Simulation summary

r²SCAN run on zinc telluride (ZnTe), point defect Sc_Zn, net spin 0 μB at charge +1 and 1 μB at charge 0 (remark: this method missed its lab check) finished: (+/0) level relative to the valence band maximum = 1.51 eV, (+/0) level's depth below the conduction band minimum = 0.29 eV
DD-PBE0 on r2SCAN geometries run on added Ir atom in a-ZnSnO3, mean over cells' lowest sites (remark: not checked against measurements; a learned potential made the glass; charge or spin leaves the guest in some cells; an electronic state is unsure; a charge between them is left out, as it didn't stay on the guest) finished: (3+/−) level relative to the valence band maximum = 2.70 eV
HSE run on gallium arsenide (GaAs), Va_Ga-Si_As pair, net spin 1 μB at charge -1 and 0 μB at charge -2 (remark: one charge is never the lowest (negative U)) finished: (−/2−) level relative to the valence band maximum = 0.43 eV, (−/2−) level's depth below the conduction band minimum = 0.92 eV
r2SCAN+rVV10 on r2SCAN geometries run on added Pt atom in a-InGaZnO4, mean over cells' lowest sites (remark: not checked against measurements; a learned potential made the glass) finished: (4+/2+) level relative to the valence band maximum = 0.11 eV
HSE run on zinc-blende cadmium sulfide (F-43m, No. 216), point defect Ba_Cd (remark: a charge may not be stable) finished: (2+/0) level relative to the valence band maximum = 0.06 eV, (2+/0) level's depth below the conduction band minimum = 2.04 eV
HSE run on Ga7AlAs8 (F-43m), Mn on Ga's site, an ordered alloy, on the 4a site with 4 As neighbours at a mean 2.46 Å (remark: spin-orbit coupling matters here, and is left out; may be too deep; less sure for a partly filled d or f shell; this method missed its lab check) finished: (0/−) level relative to the valence band maximum = 0.28 eV, (0/−) level's depth below the conduction band minimum = 1.20 eV
HSE run on CuAu-ordered GaAlAs2 (P-4m2), Ba on Al's site, an ordered alloy (remark: not checked against measurements) finished: (+/0) level relative to the valence band maximum = 0.27 eV, (+/0) level's depth below the conduction band minimum = 1.58 eV, (0/−) level relative to the valence band maximum = 0.75 eV, (0/−) level's depth below the conduction band minimum = 1.10 eV
r²SCAN run on silicon (Si), Te_Si-Sn_Si pair, in its lowest form at each charge finished: (2+/+) level relative to the valence band maximum = 0.43 eV, pressure coefficient of the (+2/+1) charge transition level with respect to the valence band edge = -9 meV/GPa, shift per unit pressure of the (+2/+1) trap depth measured from the conduction band edge, EC − ET = -9 meV/GPa
HSE run on alpha-Al2O3 (R-3c), Ge on Al's site, net spin 0 μB at charge +1 and 1 μB at charge 0 (remark: one charge is never the lowest (negative U)) finished: (+/0) level relative to the valence band maximum = 5.95 eV, (+/0) level's depth below the conduction band minimum = 2.16 eV
r²SCAN run on gallium nitride (GaN), Mg_Ga-Li_Ga pair, net spin 1 μB at charge -2 and 0 μB at charge -3 (remark: the pair isn't bound at some charges; this method missed its lab check) finished: (2−/3−) level relative to the valence band maximum = 1.45 eV, (2−/3−) level's depth below the conduction band minimum = 0.91 eV
HISS run on HfZrO4 (Pc), Fe on Hf's site, net spin 5 μB at charge -1 and 4 μB at charge -2 (remark: this method missed its lab check) finished: (−/2−) level relative to the valence band maximum = 3.65 eV, (−/2−) level's depth below the conduction band minimum = 2.85 eV
DD-r2SCAN run on cubic Sc2O3 (Ia-3), Zr on Sc's site next to interstitial H, in its lowest form at each charge (remark: the pair may not be bound; not checked against measurements) finished: (2+/0) level relative to the valence band maximum = 3.94 eV, pressure coefficient of the (+2/0) charge transition level with respect to the valence band edge = -3 meV/GPa, shift per unit pressure of the (+2/0) trap depth measured from the conduction band edge, EC − ET = 11 meV/GPa
DD-RSH-CAM run on monoclinic ordered Ga0.125Al0.875N (Cm, No. 8), point defect Nb_Al, an ordered alloy, on the 4b site with 4 N neighbours at a mean 1.89 Å (remark: less sure for a partly filled d or f shell) finished: (2+/+) level relative to the valence band maximum = 3.19 eV, (2+/+) level's depth below the conduction band minimum = 2.80 eV, (+/0) level relative to the valence band maximum = 4.00 eV, (+/0) level's depth below the conduction band minimum = 1.99 eV, (0/−) level relative to the valence band maximum = 5.69 eV, (0/−) level's depth below the conduction band minimum = 0.29 eV
DD-r2SCAN run on monoclinic hafnium oxide, Va_O-Sr_Hf pair, on the O site with 3 Hf neighbours at a mean 2.08 Å, net spin 0 μB at charge 0 and 1 μB at charge -1 finished: (0/−) level relative to the valence band maximum = 4.78 eV, (0/−) level's depth below the conduction band minimum = 1.80 eV
DD-RSH-CAM run on 2H-MoTe2 (P63/mmc), interstitial N (remark: not converged with the cell's size; a lower state may be missing; this method missed its lab check) finished: (0/−) level relative to the valence band maximum = 0.80 eV, (0/−) level's depth below the conduction band minimum = 0.34 eV
HSE run on β-gallium oxide, N_O-Hf_Ga pair, in its lowest form at each charge (remark: the pair may not be bound; its two charges lie on unlike sites or axes; not checked against measurements) finished: (+/0) level relative to the valence band maximum = 1.70 eV, pressure coefficient of the (+1/0) charge transition level with respect to the valence band edge = 2 meV/GPa, shift per unit pressure of the (+1/0) trap depth measured from the conduction band edge, EC − ET = 44 meV/GPa
DD-r2SCAN run on aluminum nitride (AlN), point defect Pd_Al, net spin 1 μB at charge -2 and 0 μB at charge -3 finished: (2−/3−) level relative to the valence band maximum = 5.04 eV, (2−/3−) level's depth below the conduction band minimum = 1.61 eV
r2SCAN with HSE06 band edges run on luzonite Ga0.75Al0.25As, point defect Rh_Ga, an ordered alloy (remark: less sure for a partly filled d or f shell; a charge may not be stable) finished: (2+/+) level relative to the valence band maximum = 0.13 eV, (2+/+) level's depth below the conduction band minimum = 1.54 eV, (−/2−) level relative to the valence band maximum = 1.65 eV, (−/2−) level's depth below the conduction band minimum = 0.02 eV
r2SCAN with HSE06 band edges run on rhombohedral barium titanate, point defect Au_Ti (remark: spin-orbit coupling matters here, and is left out; less sure for a partly filled d or f shell; the host's gap is unsure) finished: (−/2−) level relative to the valence band maximum = 2.33 eV, (−/2−) level's depth below the conduction band minimum = 1.63 eV, (2−/3−) level relative to the valence band maximum = 2.85 eV, (2−/3−) level's depth below the conduction band minimum = 1.11 eV
DD-RSH-CAM run on B-Ta2O5 (C2/c), Co on Ta's site (remark: less sure for a partly filled d or f shell; an unsure finite-size correction; the carriers may be the host's own; a charge may not be stable; this method missed its lab check) finished: (6+/4+) level relative to the valence band maximum = 1.43 eV, (6+/4+) level's depth below the conduction band minimum = 4.21 eV
DD-RSH-CAM run on rhombohedral lanthanum aluminate (R-3c, No. 167), point defect Au_La (remark: spin-orbit coupling matters here, and is left out; less sure for a partly filled d or f shell; r2SCAN misplaces the host's 4f levels; the host's gap may be too wide) finished: (2−/3−) level relative to the valence band maximum = 5.81 eV, (2−/3−) level's depth below the conduction band minimum = 0.61 eV
HSE run on cristobalite-like GeSe2 (I-42d), Pt on Ge's site (remark: spin-orbit coupling matters here, and is left out; less sure for a partly filled d or f shell; a charge may not be stable; the host's gap may be too narrow) finished: (2−/3−) level relative to the valence band maximum = 2.21 eV, (2−/3−) level's depth below the conduction band minimum = 0.24 eV, (3−/4−) level relative to the valence band maximum = 2.40 eV, (3−/4−) level's depth below the conduction band minimum = 0.05 eV
r²SCAN run on antiferrodistortive strontium titanate, point defect Tc_Ti, net spin 2 μB at charge +1 and 3 μB at charge 0 (remark: depends on the cell's size; may include a distortion of the host itself; this method missed its lab check) finished: (+/0) level relative to the valence band maximum = 1.16 eV, (+/0) level's depth below the conduction band minimum = 1.14 eV
DD-r2SCAN run on monoclinic zirconia, Y_Zr-Ge_Zr pair, in its lowest form at each charge (remark: the pair may not be bound; its two charges lie on unlike sites or axes; not checked against measurements) finished: (−/3−) level relative to the valence band maximum = 4.57 eV, pressure coefficient of the (-1/-3) charge transition level with respect to the valence band edge = 49 meV/GPa, shift per unit pressure of the (-1/-3) trap depth measured from the conduction band edge, EC − ET = -47 meV/GPa